According to GW (G₀W₀@HSE06), HgAu2SiS3Se (Cm) has a theoretical smallest direct gap of 1.535 eV and a median energy of the optical transitions of 5.839 eV.